hexagonal intermetallic LaYMg14 [P-6m2] was studied in DFT (r2SCAN), where its colour parameter L* equals 90, its color coordinate a* equals 0.00, its CIE 1976 b* coordinate equals 3 and its CIELAB chroma C* equals 3.
orthorhombic intermetallic Ti2Nb5Rh [Pbam] was studied in DFT (r2SCAN), where its colour parameter L* equals 82, its color coordinate a* equals 1, its CIE 1976 b* coordinate equals 5 and its CIELAB chroma C* equals 5.
Within DFT (r2SCAN), orthorhombic Sc2PtS (scandium platinum sulfide) [Cmcm] is found to have a colour parameter L* of 66, a color coordinate a* of 0.00, a CIE 1976 b* coordinate of -5 and a CIELAB chroma C* of 5.
Ti2MnIr2AgAl2 [P-4m2] was studied in DFT (r2SCAN), where its colour parameter L* equals 78, its color coordinate a* equals -3, its CIE 1976 b* coordinate equals 1 and its CIELAB chroma C* equals 3.
Within DFT (r2SCAN), tetragonal intermetallic LaYPt [P4/nmm] is found to have a colour parameter L* of 78, a color coordinate a* of 0.00, a CIE 1976 b* coordinate of 14 and a CIELAB chroma C* of 14.
Within DFT (r2SCAN), monoclinic intermetallic V3WMo3 [P2_1/m] is found to have a colour parameter L* of 81, a color coordinate a* of 0.00, a CIE 1976 b* coordinate of 2 and a CIELAB chroma C* of 2.
tetragonal intermetallic Mg4Zn3In [P4/mmm] was studied in DFT (r2SCAN), where its colour parameter L* equals 89, its color coordinate a* equals 6, its CIE 1976 b* coordinate equals -5 and its CIELAB chroma C* equals 8.
monoclinic intermetallic Ca2AgAu [P2_1/m] was studied in DFT (r2SCAN), where its colour parameter L* equals 81, its color coordinate a* equals 1, its CIE 1976 b* coordinate equals 1 and its CIELAB chroma C* equals 2.
cubic intermetallic Ca3Pd6In2 [Im-3m] was studied in DFT (r2SCAN), where its colour parameter L* equals 79, its color coordinate a* equals 1, its CIE 1976 b* coordinate equals 11 and its CIELAB chroma C* equals 11.
Within DFT (r2SCAN), TaVS [P21/c] is found to have a colour parameter L* of 79, a color coordinate a* of -1, a CIE 1976 b* coordinate of 0.00 and a CIELAB chroma C* of 1.
Within DFT (r2SCAN), VCr2Mn [F-43m] is found to have a colour parameter L* of 80, a color coordinate a* of -2, a CIE 1976 b* coordinate of 2 and a CIELAB chroma C* of 3.
SrCaSn3 [Cmcm] was studied in DFT (r2SCAN), where its colour parameter L* equals 72, its color coordinate a* equals 3, its CIE 1976 b* coordinate equals -4 and its CIELAB chroma C* equals 5.